DFT results

compound; symmetry; system; functional; E_vac − EF [eV]
tetragonal Mn2NiAu (100); I4/mmm; -; DFT (r2SCAN); 4.7
orthorhombic ScNiAl2 (021); Cmcm; treated as non-magnetic; DFT (r2SCAN); 3.9
trigonal Co3Ni6Pd2H5 (10-12); P-3m1; -; DFT (r2SCAN); 4.7
orthorhombic CuNiO3 (241); Cmmm; -; DFT (r2SCAN); 5.9
Li2SrIn2Ge2; R-3m; (01-15) surface; DFT (r2SCAN); 3.6
cubic CoRhIn2 (210); Fm-3m; -; DFT (r2SCAN); 4.3
L12 Fe3Ge (221); -; -; r2SCAN+rVV10; 4.4
hexagonal HfW4C5 (10-12); P6_3/mmc; -; DFT (r2SCAN); 4.9
tetragonal Mn4Pd2Cu2N (100); I4/mmm; -; DFT (r2SCAN); 4.2
orthorhombic LiTaNb2N4 (201); Pmma; -; DFT (r2SCAN); 3.1
Nb2Mn; P42/mnm; (201) surface; DFT (r2SCAN); 3.9
tetragonal Co4RhGa8 (110); P4/mmm; -; DFT (r2SCAN); 4.5